## InAlFe3Si3 (P-1)
DFT (PBEsol) results
remark: doubtful: the gap is so narrow that the bands may be crossed or inverted
theoretical minimum direct energy gap: 0.137 eV

## C8H26Al2N4 (P-1), external pressure of 1.5 GPa
HSE06+D3 results
mean atomic volume: 7 Å3/atom

## ordered K0.4Na0.6Br (C2/m)
SCAN results
electron effective mass m*: 0.37 m₀

## Zr2Ta2C3 (C2/m)
r2SCAN meta-GGA results
mean atomic volume: 14 Å3/atom

## ordered Sn0.5Ge0.5 (Amm2), under uniaxial strain of -1% in the [100] direction
GFN1-xTB (tight binding) results
mean atomic volume: 20 Å3/atom

## 1T-HfSe2 (P-3m1)
HSE06+D3(BJ) results
mean atomic volume: 23 Å3/atom

## NiZrSi2 (Cmcm)
DFT (PBEsol) results
elastic-constant Debye temperature T_D: 487.9 K

## AgBC4N4 (P-43m), -1.6% uniaxial strain along [001]
HSE06+BSE results
binding energy of the first direct exciton: 1.915 eV
lowest optically allowed excitonic transition energy: 4.318 eV
n at 589 nm including e–h interaction: 1.712

## CaTiSiGeO7 (P1)
DFT (PBEsol) results
ΔE_f: -2.7 eV/atom

## Mn2Co3Pt2Ni (I-4m2)
DFT (PBEsol) results
D_calc: 12.96 g/cm^3
average nearest-neighbour interatomic distance: 2.537 Å
unit-cell parameter a: 3.629 Å
unit-cell parameter c: 14.32 Å
mean Mn-site bond distance (CN = 12): 2.554 Å

## KOH (R3m)
SevenNet-l3i5 (machine-learned potential) results
remark: doubtful: the cell is unstable against strain in DFT
shear modulus (VRH average): 5.67 GPa
VRH-averaged elastic modulus E: 15.29 GPa
single-crystal elastic constant C11: 31.58 GPa
single-crystal elastic constant C12: 27.63 GPa
single-crystal elastic constant C13: 9.97 GPa
single-crystal elastic constant C33: 15.28 GPa

## Nb4Ta2As3Sb3 (Cm)
r2SCAN meta-GGA results
mean Sb-site bond distance (CN = 6): 2.781 Å

## RuNiCoGa (F-43m)
DFT-LDA results
mean atomic volume: 12 Å3/atom

## ScCuAlSn (Pmmm)
DFT (PBEsol) results
bulk elastic modulus: 94 GPa

## Cu2RhIrMo4 (P4/mmm), biaxial ε_∥ = -3%, (001) plane
GAM results
DOS within ~0.2 eV of E_F: 1.093 states/eV per atom
elastic strain energy: 32.00 meV atom⁻¹
mean in-plane stress σ_∥ (positive = tensile): -12.80 GPa

## GaNiTa (P-62m), +2% (0001) biaxial strain, out-of-plane dimension fixed
PET-OMat-S (machine-learned potential) results
elastic strain energy: 12.98 meV atom⁻¹
mean in-plane stress σ_∥ (positive = tensile): 6.817 GPa